Simulation summary

quartz (SiO2) (P3_221, no. 154), scandium at the silicon position (Sc_Si), charge +1, spin 1, about C1 symmetry, nucleus: Sc with 5 O at 1.85 to 2.32 Å, part of the defect, 3.27 Å from the atom with the most spin / PBEsol on HSE06 geometries (remark: a lower, rearranged state exists) / spin density integrated over the atom's Voronoi cell: -0.013 electrons